crystal & space group & functional & near-Fermi-level density of states (DOS, window half-width ≈ 0.2 eV) [states/eV per atom] \\
\hline
LaAgO3 & Pm-3m & LAK & 0.163 \\